DFT results

Compound  Space group  Functional  Heat of formation [eV per atom]
Pd2AuTe3Se3  R3  r2SCAN+rVV10  -0.23
Tl2PbZr2S4  P-3m1  r2SCAN+rVV10  -1.18